DFT results

(11-20) In2PAs surface in R3m, #160, d_slab = 4.2 Å by PBEsol+D3 → CBM depth below vacuum 3.48 eV
(11-20) AlBN2 surface in P3m1, #156, d_slab = 12.8 Å by HSE06@PBE → CBM depth below vacuum 2.27 eV
PtSTe, two-dimensional crystal by GGA-PBEsol (remark: doubtful) → CBM depth below vacuum 5.38 eV
SrCl2 in Pnnm, (010) surface, 6.6 Å film by GGA-PBE → CBM depth below vacuum 2.38 eV
BiSbS3, sheet by HSE → CBM depth below vacuum 4.91 eV
boron nitride in Fmm2, #42, two-dimensional crystal, 3 ML by GGA-PBE → CBM depth below vacuum 1.87 eV [measured: BN (cubic, F-43m): electron affinity = -0.3 eV]
(100) hafnium titanate surface in P21, #4, d_slab = 9.9 Å by HSE → CBM depth below vacuum 4.43 eV
(110) 3C-carborundum surface in F-43m, #216, film thickness: 18.6 Å, termination: H by HSE → CBM depth below vacuum 3.17 eV
GaAlZnP2I2, two-dimensional crystal by GGA-PBE (remark: doubtful) → CBM depth below vacuum 3.55 eV
(100) alpha-anhydrous cadmium sulfate surface, d_slab = 9.9 Å by GGA-PBE → CBM depth below vacuum 4.90 eV
(11-20) SnPbSSe surface in R3m, #160, d_slab = 6.3 Å by GGA-PBEsol → CBM depth below vacuum 3.99 eV
(11-20) Zn4MgSSe4 surface in R3m, #160, d_slab = 4.0 Å by vdW-DF-C09 → CBM depth below vacuum 3.18 eV